Calculated properties

We ran DFT-LDA on trigonal PdF3 [P321] and found that its mean density of states in a window of roughly ±0.4 eV centred on EF is 0.562 states/eV per atom.
We ran HSE12 on ZrTi4 [C2/m] and found that its mean density of states in a window of roughly ±0.4 eV centred on EF is 0.859 states/eV per atom.
When Ta on the Mo site (site 2 of 2) in hexagonal K2Mo3As3 [P-6m2] (on 1 of 12 sublattice sites) is calculated with HSE06 hybrid DFT (remark: doubtful: the cell isn't fully relaxed), the mean density of states in a window of roughly ±0.4 eV centred on EF is 0.269 states/eV per atom.
We ran SOGGA11 on a neutral Ge vacancy (site 1 of 3) in tetragonal La2Pd3RuGe4 [P-4m2] (simulation box of 30 atoms) and found that its mean density of states in a window of roughly ±0.4 eV centred on EF is 0.539 states/eV per atom.